Calculated properties

When a ferroelectric Pca2_1 HfO₂(001) film sandwiched between W(110) electrodes under short-circuit conditions (8 cation planes thick, bcc W strained to fit the film, abrupt single-domain model, polarization counted from cubic fluorite, with 1/2 O removed for each outermost cation at its top interface, polarized toward the top interface) is calculated with r2SCAN+rVV10 (remark: not checked against measurements), the out-of-plane E-field in the film (negative if depolarizing) is -1.4 MV/cm.

When a single adatom of Sb at a step of type A (square microfacet) on Ni(111) is calculated with transition-state theory on RPBE (remark: the same calculation in r2SCAN+rVV10 missed its lab check on barriers), the per-path rate constant for adatom hopping on the terrace at 25 °C is 5.6e+10 s⁻¹.

When a N substitutional on O complexed with interstitial H (N_O–Hᵢ) in cubic Y₂O₃ (charge +1, spin 1/2, about C1 symmetry, nucleus: N with 1 H at 1.04 Å and 4 Y at 2.40 to 2.60 Å, part of the defect and with the most spin) is calculated with HSE (remark: this charge is never the stable one), the principal component of A(¹⁴N) with the smallest absolute value is -15.5 MHz, the intermediate-magnitude principal value of the ¹⁴N hyperfine tensor is -16.9 MHz, the principal ¹⁴N hyperfine coupling constant of largest magnitude is 93.4 MHz and the core contribution to A_iso(¹⁴N) is -36.4 MHz.

We ran HSE06 on r2SCAN geometries on a Zn atom (bonded to 5 O at 1.86 to 2.39 Å) in a-InZnO (In:Zn = 2:1) (defect-free, quenched sample 7) (remark: such values missed their lab check; a learned potential made the glass) and found that its ⁶⁷Zn NMR quadrupolar coupling parameter C_Q is -32.2 MHz.

When Si₂H₆* + Cl* → SiH₃SiH₂* + HCl* on Ru(0001) predosed to 5.9 Cl per nm² (1.02 nm² cell) is calculated with optB88-vdW//rev-vdW-DF2 (remark: the same calculation in rev-vdW-DF2 missed its lab check on clean surfaces' barriers; an adsorbate has partly split; the barrier may be too high, as the path starts above the reactants' lowest state; a lower path, on which other bonds change too, may exist; the barrier may be too low, as DFT didn't follow the whole path), the transition-state energy relative to the separately adsorbed products is 1.33 eV.

We ran r²SCAN on an O atom (bonded to 2 In and 2 Zn; 2.86 Å from the defect) at an O vacancy holding one H (charge -1; as H on metal; the missing O was bonded to 2 In and 2 Zn; nearest metals Zn at 1.9 Å, In at 1.9 Å, Zn at 2.1 Å, In at 2.4 Å and Zn at 2.7 Å) in amorphous In-Zn oxide (In:Zn = 1:3) (remark: such values missed their lab check; a learned potential made the glass; it may ionize in a larger cell; metals trap two of the electrons, and in HSE06 such forms are almost never as stable as charge +1) and found that its ¹⁷O QCC (C_Q) is 2.10 MHz and its asymmetry parameter η of the electric field gradient tensor is 0.76.

We ran r²SCAN on a substitutional La impurity (La_C) in diamond (C) (neutral, 1 unpaired electron) (remark: rough, as its electronic state depends on the k-points; the force constants are rough) and found that its smallest eigenvalue of the on-site force-constant matrix of La is 31.4 eV/Å², its on-site force constant of La along the intermediate principal axis is 31.4 eV/Å² and its on-site IFC of La (stiffest axis) is 55.1 eV/Å².

We ran DD-RSH-CAM on interstitial K in cubic Sc2O3 (Ia-3) (remark: the carriers may be the host's own; a lower state may be missing; this method missed its lab check on levels) and found that its E_ZPL (hole capture, initial charge 0) is 5.86 eV, its reorganisation energy λ for hole capture by a centre of charge 0 is 1.31 eV, its avg. phonon energy (h⁺ capture at q = 0) is 61 meV, its lower-bound Huang-Rhys factor for capture of a hole by the defect with charge 0 is 21.6, its classical hole capture barrier from the configuration coordinate diagram (initial charge 0) is 3.92 eV and its luminescence peak if a centre of charge 0 captures a hole radiatively is 4.54 eV.

When a Ba substitutional on Hf complexed with an O vacancy (Ba_Hf–V_O) in monoclinic HfO₂ (in its lowest form at each charge) is calculated with DD-r2SCAN (remark: not checked against measurements), the trace of the relaxation volume tensor for q = -1, EF at the VBM is 10.8 Å3 and the relaxation volume in charge state -1 with the Fermi level at the conduction band minimum is 9.5 Å3.

When the reaction O-H* + O-Mg(C5H5)* → (O)2Mg* + CpH (later ligand exchange; following O-H* + MgCp2 → O-Mg(C5H5)* + CpH; the grafted Mg is bonded to one O and one OH of the surface) on SiO₂(101) (α-cristobalite, 4.9 single silanols/nm²) (1.63 nm² cell) is calculated with HSE06-D3(BJ)//r2SCAN+rVV10 with a ωB97M-V cluster correction (remark: not checked against measurements; may be largely strain), the reaction energy to the separated products is 0.73 eV, the ΔE to the adsorbed products (before desorption) is -0.20 eV and the gaseous product desorption energy is 0.93 eV.

When an ordered alloy with B substituting for 1 of 4 Al atoms in AlN (P6₃mc, no. 186) (wurtzite structure, neutral Al3BN4 cell of symmetry Cm, B fills whole (0001) planes, in shear on (10-10) along [-12-10], other stresses relaxed) is calculated with r²SCAN (remark: the cell distorts with no load, and only one orientation of that was followed; B has broken a bond, so the cell is no longer wurtzite), the bond distance r_Al–N (bond with the largest elongation, shear strain 17.5%) is 1.896 Å, the bond distance r_Al–N (bond with the largest elongation, shear strain 21%) is 1.902 Å, the bond distance r_Al–N (bond with the largest elongation, shear strain 22.8%) is 1.905 Å and the bond distance r_Al–N (bond with the largest elongation, shear strain 24.5%) is 1.907 Å.

We ran PBEsol on rescaled r2SCAN geometries on interstitial S in MoSi2 (I4/mmm) (under 1 bar each of H2S and H2, if no compound forms) (remark: not checked against measurements) and found that its common logarithm of the equilibrium S-to-host atom ratio in solid solution at 100 °C is -86.7, its common logarithm of the equilibrium S-to-host atom ratio in solid solution at 400 °C is -49.2 and its common logarithm of the equilibrium S-to-host atom ratio in solid solution at 800 °C is -31.6.

When a Ga atom (bonded to 4 O; 2.63 Å from the defect) at interstitial H (charge -1; as H on metal; nearest metals Ga at 1.7 Å, Zn at 1.9 Å, Ga at 2.5 Å, Ga at 2.6 Å and Ga at 3.2 Å) in amorphous In-Ga-Zn-O (In:Ga:Zn = 1:4:1) is calculated with r²SCAN (remark: not checked against measurements; a learned potential made the glass; usually not the lowest form at this charge; without the cell's charged background, about 0.2 eV higher per unit of positive charge; with the core hole its sign may differ), the initial-state Ga 1s core-level shift (CLS) from the mean Ga binding energy in the defect-free film is -0.47 eV and the initial-state Ga 1s core-level binding energy shift relative to the same atom in the defect-free structure is -0.16 eV.

When Pd on Cd's site in zinc-blende CdTe (F-43m) (net spin 2 μB at charge 0 and 1 μB at charge -1) is calculated with HSE (remark: such values missed their lab check), the emission linewidth at 0 K for electron capture by the 0 charge state is 0.10 eV and the PL band width W(0 K) for hole capture by the -1 state is 0.10 eV.

When an extra Br atom in amorphous Ti37Al27C36 (mean over cells) is calculated with r2SCAN on a learned potential's geometries (remark: a learned potential made the glass; too high, as those sites weren't relaxed in DFT), the median energy of its other sites above the most stable is 3.05 eV.

When the jump of one host Si atom into a neighboring Si vacancy in Ti5Si3 (P63/mcm) (3.97 Å jump with fractional vector 0.39, 0.61, 0) is calculated with r2SCAN + a wind-force scattering model (remark: this method missed its lab check; may be far off, as the crystal has few carriers; not relaxed in its magnetic state; another atom leaves its site on the way; its sign is often wrong in transition metals), the electron-wind coefficient K = Z*_wind ρ for current along the jump (negative for a push along the electron flow) is 68 μΩ·cm.

We ran optB88-vdW//rev-vdW-DF2 on the reaction NH3* + Cl* → NH2* + HCl* on Al-terminated Ni2Al3(10-11) (remark: not checked against measurements) and found that its reaction energy at infinite separation of the adsorbed species is 1.28 eV.

We ran optB88-vdW//rev-vdW-DF2 on the reaction Rh(C2H4)2(acac)* → Rh(C2H4)2* + acac* on Rh(111) precovered with 10.2 O per nm² (1.57 nm² cell, acac: acetylacetonate) (remark: the same calculation in rev-vdW-DF2 missed its lab check on clean surfaces' barriers; includes a transfer of charge that depends on the cell, and is probably overstated) and found that its ETS − EIS, with the adsorbed reactant as initial state is 1.72 eV.

We ran ωB97X-D3(BJ) on the gas-phase ligand exchange MoHCp(CO)3 + AlCl3 → MoCpCl(CO)3 + AlHCl2 and found that its entropy of reaction at 298 K and 1 bar is 5.2 J/(mol K) and its vibrational zero-point term in ΔrH is -2.1 kJ mol⁻¹.

We ran PBE0-D3(BJ)/SMD//B3LYP-D4 on NH₂O⁻-induced Si–Si bond breaking in water at a SiF₂-Si edge position of the H-passivated Si10 cage mimicking Si(100) (3 further explicit waters, etchant at 1 mol/L, associative path) (remark: this method missed its lab check; in ωB97M-V/SMD it lies below a neighboring minimum, so is no barrier from that side) and found that its ΔG(TS3, H transfer) vs. separated reactants at 25 °C is -21.8 kJ mol⁻¹.

We ran HSE06 on r2SCAN geometries on an H atom (neighbours Ga at 1.59 Å (which has 3 O), Ga at 2.09 Å (3 O); nearest O at 2.56 and 2.56 Å) at an O vacancy holding one H (charge 0; as H on metal; the missing O was bonded to 2 Ga and 2 Zn; nearest metals Ga at 1.8 Å, Ga at 2.1 Å, Zn at 2.5 Å, Zn at 2.9 Å and Zn at 2.9 Å) in amorphous In-Ga-Zn oxide (In:Ga:Zn = 1:3:6) (remark: a learned potential made the glass; this form is never the stable one in HSE06) and found that its atomic s spin population ρs in the PAW sphere is 0.006 electrons.

When Cd diffusing by the vacancy mechanism in CoSi₂ (Fm3̄m, no. 225) (on Si's site, paired with a vacancy of Si) is calculated with r²SCAN (remark: a structure wasn't relaxed in its final electronic state), the QTAIM (Bader) net atomic charge of Cd at the saddle point is 0.14 e, the m_Cd at the TS is 0 μB, the relaxation volume ΔV_rel at the transition state is 3.4 Å3, the closest Cd-Co contact in the saddle-point configuration is 2.44 Å and the closest Cd-Si contact in the saddle-point configuration is 2.44 Å.

We ran PBE0-D3(BJ)/SMD//B3LYP-D4 on the wet-etch step in which F⁻ breaks the Si-N bond of Si(NH₂)₂-NH in ring Si(NH₂)₂NH(SiH₂NH)₃, a cluster representing silicon nitride, in water (3 further explicit waters, etchant at 1 mol/L, associative path) (remark: this method missed its lab check) and found that its Gibbs energy ΔG of the Si–N bond-breaking transition state TS3 at 25 °C referenced to infinitely separated reactants is 85.4 kJ mol⁻¹ and its relative free energy of the product complex (PC) at 25 °C, with the sum of the isolated reactants set to zero is 10.2 kJ mol⁻¹.

We ran r2SCAN-D4//ωB97X-D3(BJ) on the product complex of the gas-phase abstraction Cu(Me-amd) + O → Cu(CH3NC(CH2)NCH3) + OH (triplet; Me-amd: N,N'-dimethylacetamidinate) (remark: not checked against measurements) and found that its H_rel (298 K, separated reactants as zero) is -384.4 kJ mol⁻¹.